Pb2SnSSe2 (100) surface (space group #44), 4.2 Å thick film | DFT-HSE06 | average nearest-neighbor distance 2.714 angstrom | slab thickness d between the centres of the outermost atoms 2.086 angstrom | min. internuclear distance 2.595 angstrom
potassium indium iodide KInI3 (space group #146) | HISS+SOC | V/N 45.2 Å3/atom
intermetallic WIrRh (010) surface (space group #11), 8.7 Å thick film | DFT-HSE06 | calculated energy gap 0.00 eV
intermetallic Fe5Al2 (0001) surface (space group #166), 11.6 Å thick film | DFT-HSE06 (remark: doubtful: it includes the strain energy of another functional's geometry) | γ_surf 2.22 J/m²
titanium nickel carbide TiNiC (space group #189) | DFT-r2SCAN | a-axis length 5.637 angstrom | lattice parameter c 3.160 angstrom
intermetallic Co5In2Ni (space group #8) | SOGGA | density of states within about 0.4 eV of the Fermi energy 1.148 states/eV per atom | DOS spin polarization near E_F -62.16 % | highest spin magnetic moment among all atomic sites 1.825 Bohr magnetons
Nb3Au2 (space group I4/mmm), Mo substituting for Au, 1 in 10 | WC (remark: doubtful: it includes the strain energy of another functional's geometry) | substitution energy 1.41 eV
intermetallic BaPtPd2 (space group #12), Va_Pd⁰, 36-atom host supercell | DFT-PBEsol | density of states within about 0.4 eV of the Fermi energy 0.668 states/eV per atom